First-principles data

| formula | case | method | remark | result |
|---|---|---|---|---|
| amorphous InGaO_x (In/Ga = 1/2) | H atom (neighbours In at 1.87 Å (which has 5 O), In at 1.96 Å (6 O); nearest O at 2.39 and 2.44 Å) at an O vacancy with one H 2.5 Å away (charge 0; as H on metal; the missing O was bonded to 1 In and 3 Ga; the metals nearest to the vacant site are Ga at 1.8 Å, Ga at 2.0 Å, Ga at 2.3 Å, In at 2.6 Å and Ga at 3.2 Å) | r2SCAN meta-GGA | a learned potential made the glass; this form is never the stable one in HSE06 | l = 0 component of the spin population in the atom's PAW augmentation sphere 0.013 electrons |
| gaseous [CuF]2 | name: copper monofluoride dimer | binary-encounter-Bethe (BEB) theory on G0W0 levels//ωB97X-D3(BJ) | not checked against measurements | total electron-impact ionization cross section at 70 eV 9.75 Å²; total electron-impact ionization cross section at 100 eV 10.5 Å²; total electron-impact ionization cross section at 200 eV 10.2 Å²; total electron-impact ionization cross section at 500 eV 7.46 Å²; total electron-impact ionization cross section at 1000 eV 5.01 Å² |